Computed values

Calculations on P2/c NiWO4(010) on Fm-3m Na2Te(111) with r2SCAN+rVV10 yield a W_sep of 0.57 J m-2, a shortest distance across the interface of 2.31 Å and an interface dipole barrier of 1.19 eV.

With dielectric-dependent PBE0, we obtain for GaN covered by a-B0.8Ta0.2O1.7 (remark: a learned potential made the glass) a calculated insulator band gap of 7.527 eV.

Calculations on IrSi on a Si(001) substrate, with segregated In with r2SCAN with HSE06 band edges (remark: this method failed its lab check) yield a Schottky barrier Φ_n of 0.68 eV and a Schottky barrier Φ_p of 0.44 eV.

Calculations on Yb3Si5 on a BeTe(110) substrate with r2SCAN yield an interfacial energy σ of -0.19 J m-2.